First-principles data

IrWTa$_2$ [Fm$\bar{3}$m, no. 225] by HSE06 => polycrystalline longitudinal elastic wave velocity v$_l$ 4.954 km/s, transverse acoustic velocity v$_T$ in polycrystalline form 2.667 km/s, Debye characteristic temperature from elastic data 349.5 K
Ca3ZnSn2 [P4/mmm] by BEEF-vdW => ΔE$_f$ -0.50 eV per atom